RhSi [Pnma], dissolved Au, rich limits set by the pure elements or spontaneous vacancies, ignoring other compounds / DFT-r2SCAN (remark: this method missed its lab check) / Q (V_Si mechanism, equilibrium, Rh-rich, from the most stable site): 1.62 eV / Si-rich equilibrium activation enthalpy of diffusion via V_Si, with its most stable site as the zero of energy: 6.59 eV
NiSi2 [Fm-3m], solute Bi atoms, chemical potentials bounded by the elemental phases or spontaneous vacancy formation, competing compounds not considered / PBEsol on r²SCAN geometries (remark: the same calculation in r2SCAN missed its lab check; this route is in doubt) / Q (V_Si mechanism, equilibrium, Ni-rich, from the most stable site): 0.62 eV / Si-rich equilibrium activation enthalpy of diffusion via V_Si, with its most stable site as the zero of energy: 1.30 eV